| Formula | Symmetry | Case | Method | Remark | Result |
|---|---|---|---|---|---|
| monoclinic BaZnIn | C2/m, No. 12 | - | r²SCAN | - | density of states within about 0.2 eV of the Fermi energy 0.714 states/eV per atom |
| rhombohedral Sc$_4$Rh$_2$CuZn | R$\bar{3}$m, No. 166 | - | WC | - | density of states within about 0.2 eV of the Fermi energy 0.647 states/eV per atom |
| (100) orthorhombic HfMoGe surface | Pnma, No. 62 | 10.4-Å-thick slab | vdW-DF2 | - | density of states within about 0.2 eV of the Fermi energy 0.614 states/eV per atom |
| W4Mo3 | C2/m | (110) surface, 8.6 Å film | HSE06 | - | density of states within about 0.2 eV of the Fermi energy 0.576 states/eV per atom |
| (100) monoclinic TiPd$_2$Au$_4$ surface | C2/m, No. 12 | 13.5-Å-thick slab | HSE06 | - | density of states within about 0.2 eV of the Fermi energy 0.371 states/eV per atom |
| tetragonal V$_3$Ni$_2$ | I4/mmm, No. 139 | - | PBEsol | - | density of states within about 0.2 eV of the Fermi energy 0.925 states/eV per atom; stiffness matrix element C11 373.9 GPa; stiffness matrix element C12 127.0 GPa; stiffness matrix element C13 152.5 GPa; stiffness matrix element C33 379.9 GPa; stiffness matrix element C44 102.5 GPa |
| (110) tetragonal Rh$_2$AgSi surface | P4/mmm, No. 123 | 4.0-Å-thick slab | PBEsol | - | density of states within about 0.2 eV of the Fermi energy 0.960 states/eV per atom |
| TiPt$_5$ | - | film, in (100) orientation,, approx. thickness 10 Å, Ir instead of the outermost Pt | PBEsol | - | density of states within about 0.2 eV of the Fermi energy 1.178 states/eV per atom |
| VPt | P4/mmm | - | LDA | - | density of states within about 0.2 eV of the Fermi energy 0.709 states/eV per atom; mean carrier speed at the Fermi energy 4.541 10⁵ m/s |
| (11$\bar{2}$0) rhombohedral Pd$_2$NiAu surface | R$\bar{3}$m, No. 166 | 9.6-Å-thick slab | r²SCAN | - | density of states within about 0.2 eV of the Fermi energy 0.559 states/eV per atom; largest local magnetic moment (spin contribution) 1.205 μB |
| tetragonal CaAg$_2$Ge$_2$ | I4/mmm, No. 139 | - | r2SCAN+rVV10 | - | density of states within about 0.2 eV of the Fermi energy 0.283 states/eV per atom |
| (010) orthorhombic Hf$_3$Pt$_2$PdZnIn$_2$ surface | Amm2, No. 38 | 19.3-Å-thick slab | HSE03 | - | density of states within about 0.2 eV of the Fermi energy 0.424 states/eV per atom |
| (100) tetragonal Mg$_6$RhAg surface | I4/mmm, No. 139 | 6.8-Å-thick slab | sX-LDA | doubtful | density of states within about 0.2 eV of the Fermi energy 0.364 states/eV per atom |
| (110) tetragonal CrMn$_2$Ga surface | P4/mmm, No. 123 | 4.0-Å-thick slab | r²SCAN | - | density of states within about 0.2 eV of the Fermi energy 0.661 states/eV per atom; spin polarization around the Fermi energy -26.97 %; largest local magnetic moment (spin contribution) 4.139 μB |
| Fe4Co | Fmmm | (001) surface, 9.9 Å film | HSEsol | - | density of states within about 0.2 eV of the Fermi energy 0.466 states/eV per atom; spin polarization around the Fermi energy -50.58 %; largest local magnetic moment (spin contribution) 3.111 μB |
| (001) orthorhombic MgLa$_2$ surface | Cmcm, No. 63 | 14.3-Å-thick slab | r²SCAN | doubtful: the cells may differ in a second way, such as a distortion that only some of them made, so their differences needn't come from the stated change | density of states within about 0.2 eV of the Fermi energy 1.141 states/eV per atom |